DFT results

compound  case  method  remark  stable charge state for EF at the electrode Fermi level [e]  electrons donated by the defect to the electrode (Bader)  shortest interatomic distance from the O atom to a bonded neighbor, Hf [Å]  Q_Bader(O) [e]
interstitial O in a stack of monoclinic HfO2(010) sandwiched between Pt(111) electrodes  inside the monoclinic HfO2 film, 9.6 Å off the outer plane of electrode atoms at interface no. 2, 9.4×10¹³ defects per square centimeter  HSE06 hybrid DFT  one site in one model; includes a false magnetism of the electrode  -2  -0.82  2.08  -1.34